First-principles data

hybrid DFT (HSE06) run on ZrSn2O6 (P42/mnm, tetragonal), temperature: 300 finished: lattice thermal conductivity in its best direction at 300 K by the Boltzmann equation in HSE06 = 30.91 W/(m K), mean lattice thermal conductivity with one isotope of each element at 300 K by the Boltzmann equation in HSE06 = 27.31 W/(m K), share of the heat-carrying phonons' scattering that is by four-phonon collisions at 300 K by the Boltzmann equation in HSE06 = 4.0 %, free path beyond which half of the heat is carried at 300 K by the Boltzmann equation in HSE06 = 81.3 nm, lattice thermal conductivity along a at 300 K by the Boltzmann equation in HSE06 = 24.00 W/(m K), lattice thermal conductivity along b at 300 K by the Boltzmann equation in HSE06 = 24.00 W/(m K)
hybrid DFT (HSE06) run on vaterite LuBO3 (C2/c), temperature: 300 finished: lattice thermal conductivity in its best direction at 300 K by the Boltzmann equation in HSE06 = 5.32 W/(m K), mean lattice thermal conductivity with one isotope of each element at 300 K by the Boltzmann equation in HSE06 = 4.37 W/(m K), share of the heat-carrying phonons' scattering that is by four-phonon collisions at 300 K by the Boltzmann equation in HSE06 = 8.4 %, free path beyond which half of the heat is carried at 300 K by the Boltzmann equation in HSE06 = 73.3 nm, lattice thermal conductivity along a at 300 K by the Boltzmann equation in HSE06 = 4.01 W/(m K), lattice thermal conductivity along b at 300 K by the Boltzmann equation in HSE06 = 3.74 W/(m K)
hybrid DFT (HSE06) run on Ba2CuMoO6 (Cmc21), temperature: 300 (remark: without scattering by spins) finished: lattice thermal conductivity in its best direction at 300 K by the Boltzmann equation in HSE06 = 1.76 W/(m K), mean lattice thermal conductivity with one isotope of each element at 300 K by the Boltzmann equation in HSE06 = 1.62 W/(m K), lattice thermal conductivity along a at 300 K by the Boltzmann equation in HSE06 = 1.76 W/(m K), lattice thermal conductivity along b at 300 K by the Boltzmann equation in HSE06 = 1.43 W/(m K), lattice thermal conductivity along c at 300 K by the Boltzmann equation in HSE06 = 1.66 W/(m K)
hybrid DFT (HSE06) run on ordered Ga0.4Al0.6Ge2P (Pmm2, orthorhombic), temperature: 300 finished: lattice thermal conductivity in its best direction at 300 K by the Boltzmann equation in HSE06 = 34.88 W/(m K), mean lattice thermal conductivity with one isotope of each element at 300 K by the Boltzmann equation in HSE06 = 27.50 W/(m K), share of the heat-carrying phonons' scattering that is by four-phonon collisions at 300 K by the Boltzmann equation in HSE06 = 5.8 %, free path beyond which half of the heat is carried at 300 K by the Boltzmann equation in HSE06 = 398.2 nm, lattice thermal conductivity along a at 300 K by the Boltzmann equation in HSE06 = 34.88 W/(m K), lattice thermal conductivity along b at 300 K by the Boltzmann equation in HSE06 = 17.52 W/(m K)
hybrid DFT (HSE06) run on chalcopyrite BeGeAs2, temperature: 300 finished: lattice thermal conductivity in its best direction at 300 K by the Boltzmann equation in HSE06 = 50.06 W/(m K), mean lattice thermal conductivity with one isotope of each element at 300 K by the Boltzmann equation in HSE06 = 52.37 W/(m K), share of the heat-carrying phonons' scattering that is by four-phonon collisions at 300 K by the Boltzmann equation in HSE06 = 5.7 %, free path beyond which half of the heat is carried at 300 K by the Boltzmann equation in HSE06 = 425.1 nm, lattice thermal conductivity along a at 300 K by the Boltzmann equation in HSE06 = 50.06 W/(m K), lattice thermal conductivity along b at 300 K by the Boltzmann equation in HSE06 = 50.06 W/(m K)
hybrid DFT (HSE06) run on CaTa2O6 (Pnma, orthorhombic), temperature: 300 finished: lattice thermal conductivity in its best direction at 300 K by the Boltzmann equation in HSE06 = 8.44 W/(m K), mean lattice thermal conductivity with one isotope of each element at 300 K by the Boltzmann equation in HSE06 = 5.19 W/(m K), share of the heat-carrying phonons' scattering that is by four-phonon collisions at 300 K by the Boltzmann equation in HSE06 = 6.0 %, free path beyond which half of the heat is carried at 300 K by the Boltzmann equation in HSE06 = 20.7 nm, lattice thermal conductivity along a at 300 K by the Boltzmann equation in HSE06 = 3.64 W/(m K), lattice thermal conductivity along b at 300 K by the Boltzmann equation in HSE06 = 8.44 W/(m K)
hybrid DFT (HSE06) run on Cs4CdBi2 (R-3m, rhombohedral), temperature: 300 finished: lattice thermal conductivity in its best direction at 300 K by the Boltzmann equation in HSE06 = 0.42 W/(m K), mean lattice thermal conductivity with one isotope of each element at 300 K by the Boltzmann equation in HSE06 = 0.38 W/(m K), share of the heat-carrying phonons' scattering that is by four-phonon collisions at 300 K by the Boltzmann equation in HSE06 = 15.7 %, free path beyond which half of the heat is carried at 300 K by the Boltzmann equation in HSE06 = 9.9 nm, lattice thermal conductivity along a at 300 K by the Boltzmann equation in HSE06 = 0.42 W/(m K), lattice thermal conductivity along b at 300 K by the Boltzmann equation in HSE06 = 0.42 W/(m K)
hybrid DFT (HSE06) run on Li2BaW2O8 (C2/c), temperature: 300 finished: lattice thermal conductivity in its best direction at 300 K by the Boltzmann equation in HSE06 = 2.01 W/(m K), mean lattice thermal conductivity with one isotope of each element at 300 K by the Boltzmann equation in HSE06 = 1.59 W/(m K), share of the heat-carrying phonons' scattering that is by four-phonon collisions at 300 K by the Boltzmann equation in HSE06 = 14.1 %, free path beyond which half of the heat is carried at 300 K by the Boltzmann equation in HSE06 = 26.8 nm, lattice thermal conductivity along a at 300 K by the Boltzmann equation in HSE06 = 1.38 W/(m K), lattice thermal conductivity along b at 300 K by the Boltzmann equation in HSE06 = 1.39 W/(m K)
hybrid DFT (HSE06) run on Nd4Ti3O12 (R-3, rhombohedral), temperature: 300 finished: lattice thermal conductivity in its best direction at 300 K by the Boltzmann equation in HSE06 = 2.02 W/(m K), mean lattice thermal conductivity with one isotope of each element at 300 K by the Boltzmann equation in HSE06 = 1.95 W/(m K), share of the heat-carrying phonons' scattering that is by four-phonon collisions at 300 K by the Boltzmann equation in HSE06 = 23.5 %, free path beyond which half of the heat is carried at 300 K by the Boltzmann equation in HSE06 = 3.4 nm, lattice thermal conductivity along a at 300 K by the Boltzmann equation in HSE06 = 2.02 W/(m K), lattice thermal conductivity along b at 300 K by the Boltzmann equation in HSE06 = 2.02 W/(m K)
hybrid DFT (HSE06) run on zinc-blende GaN (F-43m), temperature: 300 finished: lattice thermal conductivity in its best direction at 300 K by the Boltzmann equation in HSE06 = 226.37 W/(m K), mean lattice thermal conductivity with one isotope of each element at 300 K by the Boltzmann equation in HSE06 = 326.15 W/(m K), share of the heat-carrying phonons' scattering that is by four-phonon collisions at 300 K by the Boltzmann equation in HSE06 = 5.6 %, free path beyond which half of the heat is carried at 300 K by the Boltzmann equation in HSE06 = 285.6 nm, lattice thermal conductivity along a at 300 K by the Boltzmann equation in HSE06 = 226.37 W/(m K), lattice thermal conductivity along b at 300 K by the Boltzmann equation in HSE06 = 226.37 W/(m K) [observed: GaN (P63mc): thermal conductivity = 2 W/(cm K) (single crystal, 1e+18 carriers per cm³, in the basal plane, 298 K, n-type, laser flash)]